Computed values

## Br<sub>2</sub>ClNY<sub>2</sub> [#12], absolute temperature 600 K
r²SCAN+rVV10 results
median MFP of heat-carrying phonons: 11 nm
median phonon group velocity (heat-carrying modes): 2.1 km/s
median phonon lifetime (heat-carrying modes): 5.2 ps

## Ag<sub>2</sub>CaF<sub>8</sub> [#97]
r2SCAN meta-GGA results
ordinary index of refraction n<sub>o</sub> (E ⊥ c): 1.628
n<sub>c</sub>: 1.711

## ReTe<sub>2</sub> (rhenium ditelluride) [#2], free carriers (electrons)
r²SCAN + SOC results
remark: The undoped crystal's own electrons and holes change the coefficient by 10 μV/K or more up to 10¹⁹ per cm³ at 600 K and up to 10²⁰ at 900 K, and the second set's often at heavier doping and lower temperature too. Those values, of which some even have their sign reversed, hang on the gap, and on giving electrons and holes the same relaxation time. r2SCAN usually makes a gap too narrow. HSE06 gives these bands a gap of 0.81 eV
thermopower S with 1e+18 carriers/cm³ at 600 K: -11 μV/K
thermopower S with 1e+19 carriers/cm³ at 600 K: -425 μV/K
thermopower S with 1e+20 carriers/cm³ at 600 K: -286 μV/K
thermopower S with 1e+21 carriers/cm³ at 600 K: -108 μV/K

## Cd<sub>5</sub>OS<sub>4</sub> [#119]
r2SCAN meta-GGA results
largest component of the Pockels tensor: 1.35 pm/V
maximum n³r: 18.3 pm/V
largest n³r divided by the dielectric constant along the field: 1.83 pm/V